Q: What does HSE06 give for neutral antisite calcium on the strontium sublattice (Ca$_\text{Sr}$) in ordered Sr$_{0.75}$Ca$_{0.25}$O (space group Pm-3m, #221) (simulation box of 32 atoms)?
A: The computed widest band gap in the vicinity of the Fermi level is 4.882 eV and the computed gap between the highest occupied and lowest unoccupied levels is 4.882 eV.

Task: estimate the HLE17 result for tin incorporated on the indium sublattice (Sn$_\text{In}$) (site 2 of 3) in In$_3$Sc$_3$YN$_7$ (space group Cm, #8) (sublattice concentration 1/9).
Answer: computed widest band gap in the vicinity of the Fermi level 1.727 eV and computed gap between the highest occupied and lowest unoccupied levels 0.000 eV

Task: estimate the optB88-vdW result for BiMg$_2$PO$_6$ (space group Cmcm, #63).
Answer: computed widest band gap in the vicinity of the Fermi level 3.847 eV and computed gap between the highest occupied and lowest unoccupied levels 3.847 eV

Q: What does RS-DDH give for a neutral Hg-on-Te antisite in HgTeSe2 (space group C2/m) (36-atom cell)?
A: The computed widest band gap in the vicinity of the Fermi level is 0.682 eV and the computed gap between the highest occupied and lowest unoccupied levels is 0.682 eV.